We ran DFT-r2SCAN on Cs3NpO4(OH)2·3H2O (No. 15) and found that its maximum polar-mode LO frequency ωLO is 3715 cm^-1. When BaLaAgTe2Se (Cmcm) is calculated with r²SCAN and r²SCAN+rVV10, the maximum polar-mode LO frequency ωLO is 179 cm^-1.